Simulation summary

According to HSE06@PBE, ZnPbTe2 (P-6m2, No. 187) (P = 1 GPa) has a calculated Eg (direct) of 0.886 eV.

According to r2SCAN+D3(BJ), zirconium(IV) chloride (ZrCl4) (P2/c, No. 13) (P = 8 GPa) has a calculated Eg (direct) of 3.358 eV.

At the DFT (PBE) level, zinc blende SiGe shows a calculated Eg (direct) of 1.287 eV.

At the DFT (PBEsol) level, MoWO6 (P4mm, No. 99) (under biaxial strain of -1% in the (001) plane) shows a calculated Eg (direct) of 0.147 eV.

According to GFN1-xTB (tight binding), titania(B) (under biaxial strain of +1.6% in the (001) plane) has a calculated Eg (direct) of 2.112 eV. In experiments on unstrained TiO2 (anatase, I41/amd), the smallest direct gap is 3.5 eV.

At the GW (G0W0@PBE) level, sodium metaphosphate (NaPO3) (R3m, No. 160) shows a calculated Eg (direct) of 6.254 eV.

At the HSE06@PBE level, Zr2PbBaO6 (P4/mmm, No. 123) (under biaxial strain of +1% in the (001) plane) shows a calculated Eg (direct) of 4.886 eV.

At the SCAN level, a 2D form of bismuth(III) telluride (Bi2Te3) shows a calculated Eg (direct) of 1.268 eV.